First-principles data

Crystal  Case  Method  Energy of the slab's highest occupied state with respect to vacuum prior to reaction [eV]  E$_{LUMO}$ − E$_{vac}$ of the slab before reaction [eV]  Transition-state shift in the cell's outward dipole with respect to the surface before the reaction step [e Å]  Hirshfeld atomic charge q of the Pd reaction center at the transition state [e]
α-cristobalite SiO2(101) with 4.9 single silanols per nm²  reaction O-Pd(acac)* + HCOOH → O-Pd(O2CH)* + Hacac (co-reactant's ligand exchange; following O-H* + Pd(acac)2 → O-Pd(acac)* + Hacac; the grafted Pd is bonded to one O and one OH of the surface), 1.63 nm² cell  r2SCAN+rVV10  -5.84  -3.20  -0.20  0.57